First-principles data

HSE12s run on Hf₄GaSnN₂ (space group #187), (112̄0)-oriented surface, 4.8 Å slab finished: density of states within about 0.2 eV of the Fermi energy = 0.458 states/eV per atom
PET-MAD-S 1.6 (machine-learned potential) run on Hf₂ZnC (space group #166), (112̄0)-oriented surface, 8.1 Å slab finished: surface energy = 2.41 J/m²
rVV10 run on NaSrAs (space group #216), (110)-oriented surface, 7.6 Å slab finished: ionization potential (IP) = 3.77 eV
LDA run on Y₆RhIn₂ (space group #189) finished: density of states within about 0.4 eV of the Fermi energy = 1.364 states/eV per atom
PBEsol run on ScV₂ (space group #139), (110)-oriented surface, 11.2 Å slab finished: computed band gap E_g = 0.00 eV
PBEsol run on PrNi₂In (space group #51) finished: computed band gap E_g = 0.00 eV
PBEsol run on iron disilicide (space group #123), Zr_Fe, sublattice concentration 1/8 finished: density of states within about 0.4 eV of the Fermi energy = 0.524 states/eV per atom, spin polarization P close to the Fermi level = 8.63 %, total magnetization of the cell = 2.608 Bohr magnetons, maximum local spin moment = 0.412 Bohr magnetons
WC run on TiTe₄ (space group #124) finished: density of states within about 0.2 eV of the Fermi energy = 0.350 states/eV per atom
MS-PBEl run on CuS2 (space group R-3m) finished: density of states within about 0.4 eV of the Fermi energy = 0.401 states/eV per atom
rMS-RPBEl run on Cs₂SnBrI₃ (space group #71), (100)-oriented surface, 14.4 Å slab finished: electron affinity (EA) = 3.04 eV
PBEsol run on TiVMo2Pd2 (space group Imma) finished: formation energy from the elements = -0.30 eV/atom
PET-OMat-S (machine-learned potential) run on NaCl-type cadmium(II) selenide, Sn_Se, sublattice concentration 1/16 finished: energy of substitution = 2.32 eV
TASK run on InAl₄PSb₄ (space group #82), (100)-oriented surface, 19.2 Å slab finished: ionization potential (IP) = 5.22 eV
r²SCAN+D3(BJ) run on Ta₂Nb₂MoSe₁₀ (space group #160), neutral V_Se (site 8 of 10), 45 atoms per supercell finished: density of states within about 0.4 eV of the Fermi energy = 0.532 states/eV per atom
PBEsol+SOC run on CaY₂Te₃ (space group #164), neutral Yᵢ, supercell size: 24 atoms, reference: pure elements finished: E_f = 4.10 eV
r2SCAN run on Co2PtNiCu4 (space group P3m1) finished: total magnetic moment per atom = 0.50 μB/atom
r²SCAN+SOC run on LaAl₂Si₂ (space group #164), neutral V_La, supercell size: 45 atoms, reference: pure elements (remark: doubtful: it includes the strain energy of another functional's geometry) finished: E_f = 3.37 eV
PBEsol run on Cs₂ThCl₆ (space group #225), K_Cs, sublattice concentration 1/8 finished: energy of substitution = 0.48 eV
r2SCAN run on Ca₂PtZn₃Ga₄ (space group #115), neutral Pt_Ga (site 2 of 3), 30 atoms per supercell finished: density of states within about 0.4 eV of the Fermi energy = 0.402 states/eV per atom
r2SCAN run on MoPAs (space group C2/m), (110) surface, 8.9 Å film finished: density of states within about 0.2 eV of the Fermi energy = 0.484 states/eV per atom
LDA run on dithallium oxide (space group #166), two-dimensional (2D) nanosheet, 4 ML finished: CBM effective mass = 0.13 mₑ
HSE06 run on spinel zinc gallium oxide (space group #227), Hf_Ga, sublattice concentration 1/8 finished: computed largest gap near E_F = 3.865 eV, computed highest occupied to lowest unoccupied eigenvalue gap = 0.000 eV
TASK run on Na₂PdS₂ (space group #36), Pb_Na (7-fold site), sublattice concentration 1/12 finished: computed largest gap near E_F = 1.401 eV, computed highest occupied to lowest unoccupied eigenvalue gap = 0.000 eV
PBEsol run on RaPtBiO₆ (space group #149) finished: density of states within about 0.4 eV of the Fermi energy = 0.623 states/eV per atom
HSE06 run on LuScCF₂ (space group #12) finished: formation energy from the elements = -2.59 eV/atom
r2SCAN run on RhSbS (space group P213), (001) surface, 6.0 Å film finished: ionization potential (IP) = 5.01 eV
PBEsol run on PrRuSi₂ (space group #11) finished: total magnetic moment per atom = 0.52 μB/atom
r2SCAN run on Ba₂CuO₃ (space group #71), As_O (next to 2 Cu), sublattice concentration 1/15 (remark: doubtful) finished: energy of substitution = 5.04 eV
LDA run on Hg₂ZnTe₃ (space group #119), Bi_Te (next to 4 Hg), sublattice concentration 1/15 (remark: doubtful: it includes the strain energy of another functional's geometry) finished: energy of substitution = 1.23 eV
HSEsol run on chalcopyrite zinc germanium dinitride, (110)-oriented surface, 6.4 Å slab finished: computed minimum vertical band gap = 2.826 eV; vs expt.: bulk ZnGeN2 (Pna21): band gap 3.2 eV
rVV10 run on In₃Te₄ (space group #166), Sc_In (site 1 of 2), 8.33% Sc-doped finished: density of states within about 0.4 eV of the Fermi energy = 0.351 states/eV per atom
HSE06 run on IrCoNiAl₃ (space group #38), (010)-oriented surface, 6.2 Å slab finished: E_vac − E_F = 4.86 eV